According to r²SCAN, chalcopyrite cadmium silicon arsenide has a mean atomic volume of 24.0 Å³ per atom. At the PBEsol level, Al4AsS3 (I4/mmm) shows a lowest Γ-point phonon frequency excluding acoustic modes (imaginary reported as negative) of 95.61 cm^-1. According to r²SCAN, AgSiSb (R3m) has an electron band mass of 0.21 m0. According to MACE-MPA-0+D3(BJ) (machine-learned potential), InBiS$_3$ (Cmc2$_1$) has a ΔE$_f$ of -0.55 eV/atom. According to SCAN+rVV10, MoTa$_2$Nb (F-43m) has a computed E$_g$ of 0.00 eV. According to r²SCAN, Rb$_4$HI$_3$ (Cmmm) has a computed E$_g$ of 3.79 eV. At the HSE06 level, Zn$_2$Mg$_3$O$_5$ (R-3m) shows a mean atomic volume of 9.5 Å³ per atom. At the HSE12s level, Ca2Co2Ge2C (C2/m) shows a density of states N(E) averaged over approximately E$_F$ ± 0.2 eV of 0.405 states/eV per atom. At the rev-vdW-DF2 level, InAuTe$_2$ (I-42d) (remark: without LO-TO splitting) shows a maximum zone-center phonon frequency (no LO-TO splitting) of 159 cm^-1. Experiment gives unstrained ZnSiP2 (chalcopyrite, I-42d) a band gap of 2.15 eV (single crystal, 77 K, pseudodirect, lowest of three valence bands, polarized optical absorption). According to r²SCAN, chalcopyrite zinc silicon phosphide (+1.5% biaxial strain parallel to (001), zero out-of-plane strain) has a computed E$_g$ of 1.53 eV. According to PBEsol, AgInC4P2N2 (Cmm2) has a ΔE$_f$ of 0.92 eV/atom. According to rSCAN, B4N2PAs (P3m1) has a density of states N(E) averaged over approximately E$_F$ ± 0.2 eV of 0.046 states/eV per atom. At the r2SCAN+D3(BJ) level, In2BiSbS2 (Cm) shows an electron band mass of 0.17 m0. According to LDA, Al$_4$AsSb$_3$ (Pmm2) has a mean atomic volume of 26.8 Å³ per atom. According to PET-OMat-S (machine-learned potential), Al$_3$PtZr$_3$Si$_2$ (P-62m) has a ΔE$_f$ of -0.81 eV/atom. At the LDA level, AlNiP (F-43m) (remark: without LO-TO splitting) shows a maximum zone-center phonon frequency (no LO-TO splitting) of 326 cm^-1. At the optPBE-vdW level, GeSb4Se7 (P-3m1) (remark: without LO-TO splitting) shows a maximum zone-center phonon frequency (no LO-TO splitting) of 199 cm^-1. At the PET-OMat-S (machine-learned potential) level, CdRbP (P6$_3$/mmc) shows a mean atomic volume of 31.2 Å³ per atom. At the r²SCAN level, Ac$_2$NSeI (C2/m) shows a ΔE$_f$ of -1.98 eV/atom. At the r²SCAN level, PbPO2Br (I4mm) shows a ρ of 6.592 g/cm³, a mean nearest-neighbour (NN) spacing of 2.268 Å, a unit-cell edge length a of 3.597 Å, a c-axis lattice parameter of 13.63 Å and a mean P-site bond distance (CN = 4) of 1.911 Å. At the PET-OMat-S+D3(BJ) (machine-learned potential) level, Zn$_2$HgMg$_3$Te$_6$ (P3m1) shows a mean atomic volume of 31.7 Å³ per atom. According to PBEsol, ZnCd$_2$BeS$_4$ (R3m) (-2.4% strain applied along the [11-20] axis) has a computed E$_g$ of 1.38 eV. At the HSEsol level, Zn$_2$AuNiSr (Cmcm) shows a mean atomic volume of 19.1 Å³ per atom. According to PET-OMAD-S (machine-learned potential), In$_3$Cu$_6$Nb$_2$Ta (Cmmm) has a G$_H$ of 43.50 GPa, a Hill Young's modulus E$_H$ of 117.3 GPa, a ν (Hill average) of 0.348, a polycrystalline longitudinal elastic wave velocity v$_l$ of 4.349 km s⁻¹, a polycrystalline shear wave velocity of 2.100 km s⁻¹ and an elastic Debye temperature θ$_D$ of 282.9 K.